Calculated properties

| compound | symmetry | system | theory | remark | result |
|---|---|---|---|---|---|
| Ni2ZrGe2 | P4/nmm | (100) surface, 7.6 Å film | GGA-PBEsol | - | surface energy 1.74 J/m² |
| SrIr₂Si₂ | - | (100)-oriented slab, thickness: approx. 8 Å, indexing: ordered cell | HISS | - | density of states within about 0.2 eV of the Fermi level 0.420 states/eV per atom |
| orthorhombic Fe₆PdNi₅ | Cmmm | - | r²SCAN | - | volume 11.6 Å³ per atom |
| Ga2Al3As4Sb | Imm2 | neutral F interstitial, 30-atom cell, from the pure elements | GGA-PBEsol | - | formation energy -2.96 eV |
| monoclinic CaTiGe₂O₇ | C2 | - | GGA-PBEsol | - | computed widest gap near the Fermi level 3.196 eV; computed gap between filled and empty levels 3.196 eV |
| monoclinic PtNi₃Si₄ | P2₁/m | (010) surface plane, slab thickness = 5.1 Å | GGA-PBEsol | - | density of states within about 0.2 eV of the Fermi level 0.447 states/eV per atom |
| trigonal TaNb₂MoC₂ | P3m1 | - | r²SCAN+SOC | - | density of states within about 0.4 eV of the Fermi level 0.355 states/eV per atom |
| triclinic In₄Ga₄Se₇Te | P1 | neutral point defect v(Se) (site 7 of 7), pure-element reservoirs, 32-atom supercell | r²SCAN+D4 | doubtful: it includes the strain energy of another functional's geometry | formation energy 2.76 eV |